Crystal	Space group	System	Functional	Remark	a_iso(²⁷Al) [MHz]	Axial part b of the aluminum-27 hyperfine interaction (A∥ = A_iso + 2b) [MHz]
w-AlN	-	Ti at the Al position neighboring a H interstitial defect, charge -1, spin 1/2, about Cs symmetry, nucleus: Al with 4 N at 1.85 to 1.91 Å, 3.22 Å from the atom with the most spin	r2SCAN on HSE06 geometries	the isotropic part lacks core polarization	11.8	1.07
alpha-Al2O3	R-3c, #167	Nb at the Al position, charge +1, spin 1/2, about C1 symmetry, nucleus: Al with 6 O at 1.82 to 2.01 Å, 2.87 Å from the atom with the most spin	HSE	the isotropic part lacks core polarization	14.1	0.74